Within r2SCAN, Cl interstitial in amorphous InGaZnO₄ (charge -1, as a chloride ion, with Cl bonded to Zn at 2.39 Å, Ga at 2.57 Å, In at 2.57 Å) (remark: a learned potential made the glass) is found to have a highest local vibrational mode frequency of the defect (harmonic, frozen host) of 284 cm⁻¹ and a Bader partial charge on that chlorine of -0.69 e.
Within r2SCAN, chlorine incorporated in place of oxygen in an amorphous oxide of In, Ga and Zn in the atomic ratio 2:1:2 (charge +1, as a chloride ion, with Cl bonded to Ga at 2.36 Å, In at 2.65 Å) (remark: a learned potential made the glass) is found to have a highest local vibrational mode frequency of the defect (harmonic, frozen host) of 275 cm⁻¹ and a Bader partial charge on that chlorine of -0.67 e.
Within r2SCAN, oxygen interstitial defect in a-Ga-Zn-O, Ga/Zn = 5/1 (charge -2, as an oxide ion, with O bonded to Ga at 1.84 Å, Ga at 1.86 Å, Zn at 1.97 Å) (remark: a learned potential made the glass) is found to have a highest local vibrational mode frequency of the defect (harmonic, frozen host) of 678 cm⁻¹ and a Bader partial charge on that oxygen of -1.31 e.
fluorine incorporated in place of oxygen in an amorphous oxide of In, Ga and Zn in the atomic ratio 1:1:2 (q = -1 (F⁻, two electrons trapped nearby), F–Zn bond 2.03 Å, F–Ga bond 2.13 Å) was studied in r2SCAN (remark: a learned potential made the glass; in a larger cell the conduction band may take its electrons), where its highest local vibrational mode frequency of the defect (harmonic, frozen host) equals 306 cm⁻¹ and its Bader partial charge on that fluorine equals -0.83 e.
Within r2SCAN, fluorine incorporated in place of oxygen in an amorphous oxide of In, Ga and Zn in the atomic ratio 5:1:6 (charge state +1, fluoride ion, bond lengths F–Zn 2.04 Å, F–In 2.22 and 2.28 Å) (remark: a learned potential made the glass) is found to have a highest local vibrational mode frequency of the defect (harmonic, frozen host) of 337 cm⁻¹ and a Bader partial charge on that fluorine of -0.79 e.